formula  symmetry  case  method  remark  formation energy E_f [eV]
Mg2CdZn3S6  Cm  neutral Cd interstitial, 24-site supercell, all Δμ = 0 relative to the elemental phases  AM05  -  2.86
BaO6Br2  C2/c  neutral O-site vacancy (site 2 of 3), 36-site supercell, all Δμ = 0 relative to the elemental phases  mBEEF  doubtful: it includes the strain energy of another functional's geometry  0.91